Calculated properties

ordered NiGe0.5Si0.5 (Pmm2, orthorhombic), uniaxial [001] strain of +2.4%, laterally clamped
functional: DFT-LDA
density of states within about 0.2 eV of the Fermi energy: 0.320 states/eV per atom
⟨v_F⟩: 5.813 10⁵ m/s

bismuth sulfide bromide, two-dimensional crystal, biaxial strain ε_∥ = +0.75%
functional: GGA-PBEsol
remark: without LO-TO splitting
maximum zone-center phonon frequency (no LO-TO splitting): 236 cm^-1

SiGe2N4 (P2_1/m, monoclinic)
functional: GGA-PBEsol
CBM effective mass: 0.32 m₀

titanium monophosphide (P6_3/mmc, hexagonal)
functional: rSCAN
density of states within about 0.2 eV of the Fermi energy: 0.358 states/eV per atom

Pb6SeTe5 (C2/m)
functional: PET-OMAD-S (machine-learned potential)
average volume per atom: 32.6 A^3/atom

diplatinum silicide (I4/mmm, tetragonal), at 10 GPa
functional: GGA-PBEsol
basal-plane ρλ: 17.24 10⁻¹⁶ Ω m²
ρ_0 × λ (∥ c): 6.151 10⁻¹⁶ Ω m²

fcc ruthenium metal
functional: DFT-LDA
single-crystal elastic constant C44: 286.6 GPa
ν_H: 0.249
longitudinal acoustic velocity (polycrystalline average): 7.142 km/s
transverse elastic wave velocity in the polycrystal: 4.128 km/s
Debye temperature from elastic wave velocities: 578.0 K
measured: Ru (P63/mmc): transverse speed of sound 3668 m/s (polycrystal, 293 K); Ru (hcp, P63/mmc): Poisson's ratio 0.251, longitudinal speed of sound 6530 m/s (293 K); Ru (hexagonal, P63/mmc): Debye temperature 600 K

AlPtMo6 (Pm-3, cubic), +1.5% strain applied along the [111] axis
functional: GGA-PBEsol
average volume per atom: 15.1 A^3/atom